Simulation summary

a regular Si atom (as a self-trapping site) near the interface of amorphous SiO2 on amorphous InGaZnO4 (z = 0.1 Å into a-InGaZnO₄ (z = 0 at interface 2), bonding neighbors: 4 O) was studied in HSE06 (remark: one site in one model; shallow levels aren't counted), where its charge state stable throughout the band gap of amorphous InGaZnO₄ equals 0.00 e. Within TASK, W on Ga's site near the interface of amorphous HfO2 on amorphous InGaZnO4 (6.1 Å into the amorphous InGaZnO4 from interface 1) (remark: one site in one model; shallow levels aren't counted; includes a wider rearrangement of the stack) is found to have a charge state stable throughout the band gap of amorphous InGaZnO₄ of 3 e.